Relaxed structures from a DFT study of these cases:
- C on O's site with added H near the interface of amorphous Al2O3 on amorphous InGaZnO4
- C on O's site near the interface of amorphous Al2O3 on amorphous InGaZnO4

They can include metastable forms and reference structures, such as a clean host or a free molecule. Learned potentials proposed many of the starting structures, and made any amorphous part.

A periodic cell (Al52CGa20In20O157Zn20, charge +5, net moment 1 μB), relaxed in HSE06:
270
Lattice="11 0 0 0 11 0 0 0 25.6374" pbc="T T T"
O 0.268 10.084 0.123
Ga 8.374 3.637 0.236
O 7.521 9.515 0.238
In 2.589 3.905 0.496
Zn 3.573 0.472 0.605
O 5.654 7.193 0.641
Zn 6.892 0.3 0.663
In 9.404 9.172 0.94
Ga 5.746 5.3 0.96
In 3.541 7.515 0.995
O 1.348 7.762 1.089
O 5.829 3.168 1.158
O 9.029 5.19 1.162
In 10.976 6.087 1.171
O 3.881 5.3 1.379
Zn 0.012 2.672 1.483
O 9.124 2.522 1.56
O 3.296 9.799 1.556
Zn 1.402 9.828 1.729
O 3.313 2.11 1.785
O 1.03 4.25 2.094
O 5.736 0.261 2.347
O 0.809 1.029 2.329
O 9.487 7.596 2.382
Ga 5.276 2.058 2.464
O 8.873 10.582 2.491
O 6.316 5.529 2.789
Zn 8.287 5.976 2.79
O 4.183 7.643 3.008
Ga 10.393 0.272 3.228
Ga 2.28 1.776 3.315
Zn 4.487 4.683 3.267
Zn 8.786 2.848 3.399
O 0.798 6.561 3.444
In 4.265 9.779 3.38
O 0.406 9.648 3.456
O 7.111 2.002 3.777
Ga 10.615 7.941 3.776
Ga 1.262 4.747 3.913
In 7.283 10.869 3.948
O 4.562 2.849 3.976
Zn 2.563 7.217 3.966
In 5.868 7.138 4.247
O 2.998 0.315 4.258
O 3.047 5.329 4.333
O 6.006 9.25 4.338
O 1.489 2.95 4.453
O 9.53 4.265 4.452
O 9.94 1.387 4.589
O 7.857 6.793 4.812
Ga 6.022 2.667 5.14
O 2.912 8.745 5.085
Zn 1.542 10.08 5.069
Zn 10.883 3.164 5.573
O 6.33 4.363 5.62
O 10.439 8.095 5.552
O 8.245 10.257 5.734
In 8.364 5.014 5.942
O 0.896 5.062 5.869
Zn 3.941 0.648 5.972
O 5.861 1.035 5.951
O 4.87 6.635 6.12
In 8.536 8.185 6.345
In 2.949 5.192 6.429
In 9.771 0.545 6.498
O 0.536 10.512 6.613
Zn 0.187 6.655 6.677
O 2.326 1.51 6.802
In 3.81 8.224 6.907
O 4.403 10.217 7.209
C 2.66 2.573 7.315
O 10.032 2.594 7.253
O 3.943 2.957 7.275
Zn 5.85 5.309 7.329
O 9.356 6.354 7.344
In 6.613 10.647 7.408
O 1.67 7.715 7.579
O 6.994 8.566 7.617
O 7.601 4.387 7.837
O 1.893 3.412 7.888
Ga 0.797 9.364 7.978
O 8.47 0.474 8.135
In 8.145 2.541 8.611
O 6.22 1.846 8.849
O 10.124 9.105 8.751
Ga 4.552 2.384 9.018
Zn 8.654 5.51 9.037
O 4.217 8.269 9.011
In 0.174 3.025 9.081
O 5.76 5.984 9.142
Ga 4.053 10.159 9.085
O 2.047 9.74 9.303
O 3.591 0.918 9.456
In 6.344 8.04 9.526
O 0.172 1.044 9.634
Zn 2.238 7.709 9.576
O 5.955 10.188 9.581
O 9.365 3.769 9.877
In 9.53 10.886 9.945
O 8.286 7.044 10.223
Ga 9.956 7.932 10.209
Zn 1.863 0.402 10.298
O 4.118 3.636 10.272
O 0.493 7.003 10.416
Ga 4.681 5.381 10.464
Zn 6.38 0.796 10.606
O 8.228 1.346 10.642
O 1.168 3.908 10.673
O 3.21 6.539 10.799
Ga 2.69 3.148 11.439
O 9.744 9.381 11.375
In 1.397 5.712 11.784
O 2.244 1.452 11.863
In 9.034 2.786 11.861
O 3.304 9.445 11.921
O 5.516 5.997 12.003
Zn 7.6 6.299 12.043
Ga 4.231 7.662 12.005
O 5.847 8.584 12.023
O 5.346 1.215 12.168
O 8.337 4.591 12.521
Zn 4.88 10.401 12.58
O 2.879 4.454 12.662
O 10.205 1.372 12.841
Ga 9.759 8.911 13.145
Ga 1.009 1.278 13.19
O 8.254 7.779 13.24
O 0.514 8.184 13.396
Ga 2.208 9.103 13.382
Zn 4.459 5.018 13.506
O 3.239 7.327 13.486
O 0.294 5.522 13.564
Ga 5.96 2.046 13.655
O 7.82 2.208 13.744
Ga 6.654 8.493 13.796
O 5.928 3.856 13.937
O 1.416 10.719 13.993
Al 7.754 4.112 14.132
O 6.224 10.248 14.116
O 1.037 2.71 14.289
Al 0.031 4.101 14.516
Al 0.549 6.911 14.641
O 9.505 9.962 14.601
In 9.287 1.067 14.83
O 9.372 3.823 14.987
O 7.449 5.63 15.073
O 3.08 9.233 15.092
O 5.33 1.512 15.345
Al 3.625 7.525 15.328
O 5.725 7.659 15.252
O 4.159 5.737 15.387
O 1.948 6.72 15.629
O 10.158 7.221 15.637
Al 1.937 10.424 15.734
Al 6.161 10.986 15.713
O 3.078 3.429 15.857
Al 5.843 5.774 15.9
Al 1.416 2.558 16.121
Al 2.527 5.082 16.12
Al 9.822 8.983 16.081
O 7.814 0.347 16.241
O 0.701 4.335 16.158
Al 8.587 6.513 16.158
O 2.218 1.029 16.29
O 10.521 1.923 16.4
Al 4.609 2.795 16.41
O 8.183 8.296 16.391
O 0.443 9.663 16.407
Al 9.668 3.498 16.815
O 5.747 4.146 16.781
O 5.5 9.795 16.815
Al 6.513 8.29 16.959
O 8.015 2.801 17.332
O 8.88 5.128 17.265
O 3.902 7.693 17.277
O 6.677 6.452 17.392
Al 7.234 4.332 17.702
O 2.688 10.186 17.653
Al 7.891 1.135 17.821
Al 4.154 9.335 17.844
O 4.284 1.937 17.891
O 2.517 5.256 17.872
Al 2.625 1.074 18.14
O 1.512 2.595 18.081
Al 0.946 9.6 18.117
Al 2.72 6.91 18.367
O 6.464 0.544 18.649
O 10.295 3.495 18.557
Al 1.139 4.347 18.633
O 1.368 7.979 18.604
O 10.174 9.098 18.573
O 6.725 8.541 18.734
O 9.341 0.823 18.768
Al 10.906 1.803 18.77
O 0.876 0.219 18.89
O 0.083 5.759 18.884
Al 7.202 6.839 19.185
Al 9.432 5.071 19.27
Al 10.685 7.447 19.3
Al 5.091 1.543 19.435
O 7.437 4.788 19.384
O 8.933 6.859 19.369
O 4.521 9.383 19.622
Al 9.47 10.301 19.653
Al 6.367 10.008 19.792
O 3.359 0.9 19.856
O 3.462 6.766 19.949
O 1.88 4.28 20.323
O 5.908 2.882 20.388
O 5.943 6.452 20.378
O 0.472 1.906 20.55
O 7.988 10.179 20.509
Al 4.817 7.801 20.729
Al 0.96 0.207 20.791
Al 6.12 4.69 20.796
O 5.593 0.419 20.88
Al 3.776 10.502 20.92
O 9.767 4.694 20.982
O 0.116 7.484 21.014
O 2.074 9.833 20.958
Al 2.944 5.51 21.061
O 10.445 10.376 21.081
Al 1.334 3.064 21.473
O 6.132 8.857 21.458
Al 6.518 1.79 21.712
O 4.363 4.619 21.655
Al 0.056 5.783 21.842
Al 1.672 8.156 21.787
O 3.596 8.224 22.004
Al 7.564 9.593 22.108
O 8.179 2.339 22.192
O 1.825 6.29 22.168
O 7.164 4.864 22.302
O 2.725 2.435 22.432
Al 8.834 4.167 22.413
O 0.503 4.008 22.65
O 3.934 10.913 22.712
O 0.94 0.449 22.786
Al 10.477 10.056 22.799
Al 4.128 3.403 22.911
O 8.997 8.953 22.913
O 7.069 0.101 23.065
O 5.585 2.411 23.109
O 9.802 5.933 23.111
Al 2.579 0.854 23.236
O 0.725 8.818 23.262
Al 4.147 7.901 23.616
Al 8.39 1.389 23.687
Al 6.576 5.753 23.712
O 5.021 6.431 23.662
Al 5.384 10.819 23.718
Al 9.254 7.408 23.782
O 9.791 0.354 23.971
O 9.279 3.6 24.166
O 5.36 9.121 24.23
Al 0.047 3.887 24.303
O 7.572 7.136 24.259
Al 0.46 0.671 24.735
O 4.032 3.468 24.685
O 2.81 8.047 24.732
O 2.259 0.613 24.902
Al 5.713 2.655 25.006
Al 1.02 8.403 24.99
O 7.488 1.933 25.136
O 6.697 4.575 25.087
O 5.208 0.805 25.195
O 0.445 2.398 25.21
O 10.255 7.711 25.223
Al 6.538 8.229 25.204
O 0.981 5.028 25.252

A periodic cell (Al52CGa20In20O157Zn20, charge +4), relaxed in HSE06:
270
Lattice="11 0 0 0 11 0 0 0 25.6374" pbc="T T T"
O 0.275 10.088 0.116
Ga 8.375 3.644 0.259
O 7.569 9.546 0.265
In 2.611 4.042 0.457
Zn 3.571 0.476 0.557
O 5.71 7.238 0.644
Zn 6.913 0.337 0.657
Ga 5.726 5.338 1.037
In 3.579 7.554 0.988
In 9.44 9.132 0.982
O 9.045 5.196 1.088
In 10.986 6.106 1.118
O 1.367 7.781 1.062
O 5.84 3.222 1.175
O 3.868 5.441 1.25
Zn 0.081 2.704 1.482
O 9.188 2.523 1.553
O 3.315 9.85 1.564
Zn 1.421 9.797 1.729
O 3.328 2.103 1.76
O 1.073 4.332 2.023
O 5.807 0.346 2.35
O 0.849 1.004 2.282
Ga 5.162 2.086 2.386
O 9.641 7.52 2.392
O 8.98 10.547 2.525
O 6.404 5.574 2.816
Zn 8.467 5.775 2.9
O 4.308 7.741 2.984
Ga 10.488 0.253 3.267
Ga 2.305 1.733 3.275
Zn 8.961 2.837 3.416
In 4.302 9.847 3.378
O 1.014 6.578 3.516
O 0.485 9.634 3.49
Ga 10.756 7.888 3.803
Zn 4.978 4.675 3.901
Ga 1.469 4.776 3.862
In 7.41 10.857 3.941
O 7.404 1.923 3.959
O 4.699 2.714 4.034
Zn 2.799 7.173 4.035
In 6.039 7.311 4.181
O 3.031 0.349 4.313
O 1.51 2.985 4.271
O 9.409 4.487 4.256
O 3.233 5.291 4.401
O 6.046 9.392 4.366
O 10.128 1.419 4.621
O 7.954 6.886 4.853
O 2.983 8.774 5.084
Zn 1.588 10.064 5.13
Ga 6.201 2.558 5.155
O 6.295 4.343 5.475
Zn 0.103 3.093 5.649
O 10.558 7.997 5.582
O 8.363 10.227 5.749
O 0.997 4.914 5.903
In 8.348 5.054 5.91
Zn 4.039 0.689 5.958
O 5.137 6.833 6.033
O 5.966 1.036 6.091
In 8.675 8.184 6.419
In 9.803 0.594 6.532
O 1.588 1.725 6.576
In 3.047 5.033 6.584
O 0.496 10.429 6.628
Zn 0.26 6.516 6.667
In 3.864 8.187 6.881
O 3.634 2.271 7.191
O 9.936 2.681 7.237
O 4.379 10.223 7.204
C 2.314 2.345 7.335
Zn 5.701 5.364 7.288
O 9.414 6.287 7.367
In 6.645 10.559 7.402
O 1.702 7.651 7.577
O 7.481 4.424 7.727
O 7.12 8.555 7.698
Ga 0.774 9.267 7.967
O 8.425 0.525 8.129
O 1.958 3.145 8.267
In 8.013 2.577 8.553
O 10.079 9.065 8.73
O 6.093 2.013 8.952
Ga 4.357 2.356 8.981
Zn 8.52 5.519 8.995
O 4.229 8.255 8.998
In 0.034 3.052 9.129
Ga 4.037 10.131 9.077
O 5.816 5.995 9.187
O 2.007 9.703 9.292
O 3.576 0.835 9.579
O 0.084 1.044 9.626
Zn 2.249 7.676 9.554
In 6.346 8.047 9.565
O 5.952 10.202 9.565
O 9.199 3.767 9.863
In 9.45 10.872 9.928
O 3.993 3.648 10.235
Ga 9.938 7.913 10.206
Zn 1.782 0.379 10.263
O 8.28 7.024 10.25
Ga 4.668 5.359 10.434
O 0.492 7.024 10.431
Zn 6.271 0.858 10.584
O 8.15 1.302 10.666
O 0.989 3.924 10.771
O 3.197 6.52 10.795
Ga 2.576 3.17 11.416
O 9.724 9.374 11.365
O 2.149 1.464 11.825
In 8.954 2.756 11.85
In 1.36 5.739 11.809
O 3.292 9.416 11.924
O 5.48 5.962 12.009
Zn 7.575 6.272 12.039
Ga 4.212 7.629 12.004
O 5.83 8.558 12.015
O 5.286 1.211 12.201
O 8.307 4.57 12.54
Zn 4.859 10.387 12.567
O 2.82 4.444 12.671
O 10.153 1.371 12.86
Ga 9.732 8.908 13.135
Ga 0.962 1.272 13.179
O 8.236 7.765 13.243
O 0.489 8.181 13.408
Ga 2.187 9.094 13.376
Zn 4.417 4.991 13.491
O 3.209 7.309 13.486
O 0.256 5.528 13.589
Ga 5.916 2.041 13.671
O 7.775 2.2 13.765
Ga 6.635 8.479 13.791
O 5.892 3.851 13.97
O 1.403 10.719 13.984
Al 7.726 4.095 14.146
O 6.204 10.231 14.116
O 1.003 2.693 14.298
Al 0.005 4.092 14.515
O 9.485 9.956 14.598
Al 0.522 6.912 14.66
In 9.261 1.066 14.835
O 9.35 3.801 14.996
O 7.432 5.618 15.08
O 3.058 9.223 15.088
O 5.702 7.644 15.247
Al 3.603 7.515 15.324
O 5.305 1.498 15.365
O 4.134 5.726 15.385
O 1.927 6.718 15.64
O 10.136 7.219 15.661
Al 1.919 10.422 15.724
Al 6.145 10.973 15.71
O 3.059 3.421 15.858
Al 5.819 5.758 15.892
Al 1.398 2.552 16.122
Al 2.508 5.075 16.118
Al 9.798 8.983 16.082
O 7.796 0.339 16.243
O 0.683 4.329 16.158
Al 8.559 6.512 16.167
O 2.2 1.022 16.293
O 10.503 1.913 16.422
Al 4.587 2.787 16.422
O 8.155 8.297 16.385
O 0.426 9.66 16.401
Al 9.647 3.49 16.819
O 5.721 4.14 16.794
O 5.48 9.785 16.81
Al 6.487 8.279 16.953
O 7.992 2.797 17.334
O 8.86 5.122 17.267
O 3.89 7.687 17.277
O 6.661 6.444 17.387
Al 7.212 4.328 17.708
O 2.674 10.179 17.652
Al 7.868 1.13 17.822
Al 4.138 9.329 17.845
O 4.26 1.936 17.907
O 2.506 5.253 17.87
Al 2.605 1.067 18.146
O 1.499 2.596 18.077
Al 0.934 9.597 18.111
Al 2.707 6.907 18.369
O 6.441 0.539 18.644
O 10.278 3.496 18.556
Al 1.124 4.347 18.627
O 1.354 7.976 18.6
O 10.16 9.098 18.567
Al 10.888 1.8 18.748
O 6.708 8.536 18.727
O 9.323 0.821 18.761
O 0.862 0.22 18.875
O 0.069 5.762 18.863
Al 7.185 6.836 19.183
Al 9.419 5.076 19.253
Al 10.671 7.446 19.293
Al 5.072 1.538 19.45
O 7.423 4.785 19.387
O 8.918 6.863 19.35
O 4.51 9.376 19.617
Al 9.457 10.303 19.648
Al 6.353 10.002 19.79
O 3.333 0.89 19.867
O 3.446 6.773 19.954
O 1.869 4.291 20.316
O 5.898 2.869 20.401
O 5.926 6.446 20.369
O 0.461 1.911 20.528
O 7.975 10.187 20.5
Al 4.814 7.801 20.734
Al 0.954 0.213 20.78
Al 6.107 4.684 20.806
O 5.573 0.407 20.872
O 2.055 9.825 20.936
Al 3.763 10.483 20.928
O 9.756 4.721 20.966
O 0.099 7.479 21.01
Al 2.932 5.514 21.065
O 10.435 10.384 21.07
O 6.137 8.858 21.449
Al 1.327 3.063 21.455
Al 6.531 1.759 21.727
O 4.352 4.622 21.652
Al 0.048 5.784 21.842
Al 1.66 8.166 21.782
O 3.594 8.264 21.995
O 8.182 2.381 22.145
Al 7.552 9.63 22.113
O 1.817 6.304 22.168
O 7.146 4.893 22.31
O 2.719 2.445 22.416
Al 8.813 4.199 22.385
O 0.489 4.011 22.623
O 0.94 0.459 22.748
O 3.931 10.927 22.716
Al 10.469 10.088 22.795
Al 4.128 3.398 22.901
O 8.99 8.982 22.912
O 7.065 0.169 23.022
O 5.589 2.421 23.107
O 9.779 5.918 23.115
Al 2.567 0.865 23.218
O 0.715 8.835 23.247
O 5.019 6.488 23.624
Al 4.172 7.973 23.611
Al 8.482 1.562 23.702
Al 6.559 5.784 23.732
Al 5.4 10.883 23.714
Al 9.255 7.423 23.769
O 9.802 0.406 23.958
O 9.268 3.511 24.12
O 7.578 7.164 24.248
O 5.41 9.177 24.221
Al 0.038 3.878 24.277
O 4.024 3.474 24.67
O 2.837 8.143 24.724
Al 0.454 0.68 24.757
O 2.247 0.614 24.878
Al 5.727 2.723 25.009
Al 1.038 8.438 24.976
O 7.493 1.976 25.148
O 6.673 4.596 25.089
O 5.221 0.851 25.199
O 0.449 2.41 25.197
O 0.958 5.061 25.173
O 10.267 7.723 25.201
Al 6.577 8.273 25.211

A periodic cell (Al52Ga20In20O158Zn20), relaxed in r2SCAN:
270
Lattice="11 0 0 0 11 0 0 0 25.6374" pbc="T T T"
Ga 8.475 3.69 0.22
O 7.579 9.624 0.264
In 2.697 3.859 0.525
Zn 3.611 0.522 0.677
O 9.258 5.308 0.89
O 5.899 7.313 0.886
Zn 7.094 0.37 1.032
Ga 5.738 5.15 1.045
In 0.216 6.13 1.005
In 3.608 7.552 1.003
O 1.48 7.812 1.053
O 5.794 3.147 1.207
O 3.915 5.413 1.246
In 9.434 9.19 1.162
Zn 0.029 2.706 1.639
O 3.139 9.903 1.592
O 9.103 2.742 1.698
Zn 1.17 9.932 1.732
O 3.249 2.157 1.806
O 1.077 4.36 2.018
O 0.712 0.996 2.377
O 5.561 0.378 2.463
O 8.427 0.011 2.626
Ga 5.226 2.216 2.678
O 6.459 5.422 2.748
Zn 8.578 5.515 2.689
O 8.698 7.536 2.904
O 4.238 7.681 2.985
Ga 10.174 0.329 3.212
In 6.46 7.556 3.174
O 0.627 6.672 3.343
Ga 2.342 1.884 3.438
In 4.106 9.877 3.41
Zn 8.504 2.789 3.525
O 0.171 9.692 3.605
Ga 10.331 7.964 3.772
Ga 1.205 4.828 3.859
Zn 4.709 4.936 3.881
Zn 2.505 7.298 3.908
O 6.732 2.272 3.999
O 4.169 2.86 4.09
In 6.995 0.14 4.25
O 1.194 2.995 4.269
O 9.123 4.496 4.286
O 2.854 0.377 4.439
O 2.917 5.459 4.449
O 5.868 9.316 4.376
O 9.75 1.5 4.6
Zn 1.501 9.973 5.039
O 3.007 8.744 5.074
O 6.894 7.059 5.234
O 5.842 4.546 5.409
Ga 5.415 2.734 5.586
Zn 10.747 3.177 5.572
O 10.214 7.989 5.589
O 0.587 4.999 5.713
In 7.806 5.155 5.751
O 8.17 10.297 5.793
O 5.647 0.891 5.95
In 4.948 8.126 6.139
Zn 3.697 0.436 6.229
In 8.299 8.248 6.342
In 9.812 0.524 6.49
In 2.482 5.401 6.623
Zn 10.622 6.352 6.628
O 0.555 10.42 6.62
O 2.06 2.574 6.937
O 4.19 6.422 7.091
O 10.121 2.519 7.263
O 4.594 3.231 7.255
O 8.832 6.335 7.287
O 4.398 9.944 7.296
O 7.402 4.077 7.549
Zn 5.488 4.95 7.471
O 1.227 7.142 7.473
O 6.622 8.579 7.533
O 2.677 1.471 7.65
In 6.554 10.735 7.627
Ga 0.594 8.95 7.697
O 1.909 3.629 7.915
O 8.497 0.515 8.079
In 7.998 2.463 8.641
O 9.971 8.891 8.626
Ga 4.3 2.111 8.741
O 6.049 1.449 8.87
Zn 8.25 5.365 8.941
O 1.916 9.264 8.99
Ga 3.706 9.757 8.989
In 0.189 2.891 9.086
O 6.096 5.789 9.215
Zn 2.023 7.24 9.274
In 6.585 7.971 9.545
O 3.715 0.441 9.76
O 0.07 0.876 9.784
O 9.308 3.798 9.752
O 4.568 8.412 9.897
O 7.148 9.975 9.899
In 9.253 10.74 9.923
O 4.151 3.417 10.152
Ga 9.982 7.812 10.168
Zn 1.672 0.001 10.341
Ga 4.755 5.211 10.324
O 8.34 6.914 10.28
O 3.191 6.226 10.405
O 0.459 6.822 10.431
Zn 6.388 0.602 10.707
O 8.16 1.464 10.654
O 1.087 3.758 10.806
O 9.876 9.297 11.329
Ga 2.741 3.072 11.355
Ga 4.105 7.694 11.617
O 2.544 9.678 11.597
In 9.162 2.887 11.726
In 1.55 5.698 11.813
O 2.353 1.373 11.875
O 5.448 6.133 11.896
Zn 4.039 10.836 11.954
Zn 7.563 6.294 12.051
O 5.314 1.217 12.181
O 8.337 4.606 12.545
O 5.077 8.998 12.506
O 2.992 4.344 12.635
O 10.217 1.441 12.848
O 2.793 7.28 12.906
Ga 1.024 1.267 13.109
O 7.957 7.924 13.138
Ga 9.571 8.892 13.066
Ga 1.979 9.033 13.205
Zn 4.598 4.972 13.344
O 0.3 8.173 13.454
O 0.325 5.454 13.559
Ga 6.03 1.885 13.688
Ga 6.393 8.784 13.731
O 7.855 2.195 13.821
O 5.952 3.778 13.951
O 1.347 10.714 13.989
Al 7.774 4.051 14.127
O 6.643 10.492 14.236
O 1.09 2.653 14.299
Al 0.067 4.038 14.49
Al 0.553 6.862 14.585
O 9.531 9.949 14.555
In 9.322 1.032 14.801
O 3.028 9.139 14.926
O 9.414 3.811 15.018
O 7.487 5.612 15.071
O 4.2 5.784 15.246
O 5.715 7.728 15.296
Al 3.676 7.56 15.384
O 5.452 1.531 15.466
O 2.008 6.718 15.532
Al 1.962 10.393 15.639
O 10.213 7.158 15.663
Al 6.353 0.051 15.827
O 3.151 3.417 15.845
Al 5.875 5.816 15.845
Al 2.575 5.072 16.026
Al 9.889 8.958 15.973
Al 1.488 2.523 16.097
O 0.777 4.317 16.135
Al 8.631 6.499 16.15
O 2.288 0.982 16.277
O 8.008 0.329 16.399
Al 4.682 2.817 16.426
O 8.272 8.288 16.402
O 0.484 9.647 16.412
O 10.59 1.91 16.453
Al 9.716 3.481 16.813
O 5.761 4.212 16.797
O 5.572 9.829 16.836
Al 6.598 8.324 16.923
O 8.935 5.129 17.276
O 3.941 7.715 17.268
O 8.052 2.826 17.377
O 6.738 6.471 17.38
Al 7.271 4.372 17.695
O 2.77 10.164 17.653
O 2.599 5.272 17.795
Al 8.011 1.173 17.919
O 4.347 1.967 17.928
Al 4.242 9.347 17.867
Al 2.7 1.053 18.134
O 1.612 2.598 18.062
Al 1.013 9.613 18.116
Al 2.778 6.907 18.351
O 10.385 3.508 18.546
Al 1.224 4.359 18.573
O 1.438 7.979 18.575
O 6.55 0.567 18.677
O 6.823 8.569 18.718
O 10.282 9.137 18.682
Al 0.015 1.817 18.765
O 0.166 5.775 18.826
O 0.981 0.233 18.889
O 9.442 0.885 18.888
Al 9.519 5.08 19.232
Al 7.286 6.867 19.163
O 9.015 6.869 19.35
Al 10.765 7.46 19.29
O 7.509 4.794 19.386
Al 5.165 1.559 19.468
O 4.623 9.377 19.633
Al 9.594 10.347 19.742
Al 6.477 10.015 19.811
O 3.429 0.889 19.881
O 3.548 6.777 19.917
O 1.984 4.309 20.272
O 5.991 2.875 20.434
O 6.036 6.466 20.355
O 0.606 1.928 20.534
O 8.089 10.204 20.549
Al 4.923 7.809 20.719
Al 1.114 0.231 20.838
Al 6.224 4.702 20.81
O 5.661 0.403 20.881
O 9.857 4.714 20.944
O 2.198 9.804 20.927
Al 3.044 5.523 21.041
O 0.214 7.454 20.994
Al 3.892 10.498 20.963
O 10.581 10.43 21.154
Al 1.469 3.091 21.448
O 6.257 8.848 21.449
O 4.493 4.7 21.652
Al 6.618 1.735 21.773
Al 0.143 5.779 21.849
Al 1.774 8.153 21.771
O 3.727 8.188 22.005
O 8.272 2.366 22.15
O 1.924 6.277 22.156
Al 7.658 9.623 22.162
O 2.924 2.549 22.347
O 7.249 4.904 22.328
Al 8.918 4.19 22.375
O 0.575 3.982 22.623
O 1.202 0.529 22.759
O 4.075 10.912 22.767
Al 4.296 3.501 22.943
O 9.102 8.968 22.945
Al 10.589 10.07 22.874
O 7.144 0.153 23.047
O 5.692 2.424 23.134
O 9.849 5.913 23.088
Al 2.814 1.012 23.232
O 0.859 8.822 23.178
Al 4.295 7.899 23.626
Al 8.598 1.571 23.739
Al 6.713 5.761 23.801
O 5.144 6.419 23.782
Al 9.38 7.409 23.827
Al 5.524 10.818 23.835
O 9.966 0.463 23.899
O 9.351 3.529 24.084
O 5.52 9.092 24.222
Al 0.136 3.868 24.302
O 7.692 7.163 24.315
Al 0.681 0.795 24.694
O 4.197 3.539 24.694
O 2.961 8.105 24.7
O 2.482 1.139 24.889
Al 1.181 8.504 24.95
Al 5.791 2.591 25.075
O 1.184 4.997 25.113
O 10.493 7.689 25.14
O 7.597 1.977 25.179
O 6.822 4.589 25.16
O 5.31 0.796 25.277
O 0.349 2.429 25.308
Al 6.686 8.276 25.293
O 0.762 10.19 25.434
